DFT results

| formula | system | functional | remark | formation energy at the electrode's Fermi level (against N2 molecules) [eV] |
|---|---|---|---|---|
| N vacancy in a stack of monoclinic HfO2(010) between TiN(001) electrodes with 7.5 more O per nm² | in the interfacial atomic layer of the electrode at interface 1, 5 Ti nearest neighbours, areal density 9.4×10¹³ cm⁻² | HSE | one site in one model; the defect moves or rebonds away from this site; includes a wider rearrangement of the stack; not checked against measurements | -0.23 |